With transition-state theory on HSE06-D3(BJ)//r2SCAN+rVV10 with a ωB97M-V cluster correction, we obtain for the etch step (*N)3SiF + HF(g) → (*N)2SiF2 + *NH (HF breaking the Si-N back bond) on β-Si3N4(10-10) with 4.5 × 10¹⁴ NH2/cm² and 4.5 × 10¹⁴ NH/cm² (1.32 nm² cell) (remark: r2SCAN+rVV10 missed its lab check on barriers; a higher saddle may lie on the way) a log10 of the rate of crossing the barrier in s⁻¹ (from the gas at 1 Torr, per free site, 250 °C) of -8.0, a log10 of the rate of crossing the barrier in s⁻¹ (from the gas at 1 Torr, per free site, 600 °C) of -3.7, a log10 of the rate constant of crossing the barrier in s⁻¹ (from the adsorbed state, 25 °C) of -20.9, a log10 of the rate constant of crossing the barrier in s⁻¹ (from the adsorbed state, 250 °C) of -6.6 and a log10 of the rate constant of crossing the barrier in s⁻¹ (from the adsorbed state, 600 °C) of 1.1.